Calculated properties

r2SCAN+D3(BJ)-ATM gives RuLaBa2S5O (#107) (remark: not the ground state; doubtful: it includes the strain energy of another functional's geometry) a ΔH_mix relative to Ba2LaRuO6 (Fm-3m) and Ba2LaRuS6 (Fm-3m) of 7.801 meV atom⁻¹.